reaction Ru(acac)2(CO)2* → Ru(CH3C(O)CHC(CH2)O)(acac)(CO)2* + H* on Ru(10-15) precovered with 1.2 acac per nm², 1.69 nm² cell, acac: acetylacetonate | optB88-vdW//rev-vdW-DF2 (remark: the same calculation in rev-vdW-DF2 missed its lab check on clean surfaces' barriers) | reaction barrier measured from the adsorbed reactant: 0.30 eV
the reaction CH3C(CH2)NH* → CH2C(CH2)NH* + H* on Hf/N-terminated HfN(100) | r²SCAN+rVV10//rev-vdW-DF2 (remark: the same calculation in rev-vdW-DF2 missed its lab check) | reaction barrier measured from the adsorbed reactant: 1.15 eV